DFT results

| Formula | Case | Functional | Remark | Shortest Mo–Mo bond length [Å] | Largest bond length d(Mo–Mo) [Å] | Bond length between surface Mo and adsorbate O [Å] | Bond length between surface Mo and adsorbate Si [Å] |
|---|---|---|---|---|---|---|---|
| bare Mo(110) slab | surface Mo atom (bonded to 10 Mo, and to O and Si of the adsorbate; 0.2 Å above the adsorbate-free surface's top heavy atom) beside reacted Si(nPr)(OMe)3 (split into C5H13O2Si (on Mo) and CH3O (on Mo)), coverage 0.65 per nm² | r2SCAN+rVV10 | other products may be lower | 2.68 | 3.24 | 2.26 | 2.59 |